First-principles data

[r2SCAN with half a core hole] Ga-Zn-O in the amorphous phase (Ga:Zn at. ratio 1:1), O atom (neighbours Ga at 1.83 Å (which has 4 O), Ga at 1.90 Å (4 O), Zn at 1.98 Å (4 O); 3.75 Å from the defect) at an O vacancy (charge 0; the missing O was bonded to 2 Ga and 2 Zn; nearest metals Ga at 1.2 Å, Ga at 1.6 Å, Zn at 2.4 Å, Zn at 2.4 Å and Zn at 3.4 Å), 1 eV line broadening, absolute energy scale set by the measured peak of ZnO (remark: such values missed their lab check; a learned potential made the glass): O K-edge XANES onset energy at σ = 0.25 Mb = 532.05 eV, normalized first moment of the O K-edge XAS spectrum over 528–548 eV = 539.26 eV, O K-edge XAS peak position (1st of 4 peaks) = 536.3 eV, absorption peak position E_peak at the O K edge (peak 2 of 4) = 538.3 eV, O K-edge absorption peak energy (3rd of 4 peaks) = 542.8 eV, energy of the 4th of 4 peaks in the oxygen K-edge X-ray absorption spectrum = 545.8 eV
[LAK with a full core hole on r2SCAN geometries] melt-quenched amorphous InGaZnO4 (quench rate 270 K/ps), O atom (neighbours Ga at 1.85 Å (which has 4 O), Ga at 1.95 Å (5 O), Zn at 2.10 Å (4 O), In at 2.24 Å (5 O); 2.92 Å from the defect) at an O vacancy (charge +2; the missing O was bonded to 2 In and 1 Ga; nearest metals In at 2.6 Å, In at 2.6 Å, Zn at 2.8 Å, In at 2.9 Å and Ga at 3.1 Å), 1 eV line broadening, absolute energy scale set by the measured peak of ZnO (remark: such values missed their lab check; a learned potential made the glass): O K-edge XANES onset energy at σ = 0.25 Mb = 532.57 eV, normalized first moment of the O K-edge XAS spectrum over 528–548 eV = 538.71 eV, O K-edge XAS peak position (1st of 3 peaks) = 534.7 eV, absorption peak position E_peak at the O K edge (peak 2 of 3) = 540.3 eV, O K-edge absorption peak energy (3rd of 3 peaks) = 542.9 eV
[r2SCAN with half a core hole] Ga-Zn-O in the amorphous phase (Ga:Zn at. ratio 1:5), O atom (neighbours Ga at 1.81 Å (which has 4 O), Zn at 1.95 Å (4 O), Zn at 1.95 Å (4 O); 3.22 Å from the defect) at an O vacancy (charge 0; the missing O was bonded to 1 Ga and 3 Zn; nearest metals Zn at 1.4 Å, Zn at 1.8 Å, Zn at 1.9 Å, Ga at 3.0 Å and Zn at 3.4 Å), 1 eV line broadening, absolute energy scale set by the measured peak of ZnO (remark: such values missed their lab check; a learned potential made the glass; includes a lasting rearrangement of the glass): O K-edge XANES onset energy at σ = 0.25 Mb = 531.96 eV, normalized first moment of the O K-edge XAS spectrum over 528–548 eV = 538.93 eV, O K-edge XAS peak position (1st of 3 peaks) = 534.6 eV, absorption peak position E_peak at the O K edge (peak 2 of 3) = 538.4 eV, O K-edge absorption peak energy (3rd of 3 peaks) = 542.5 eV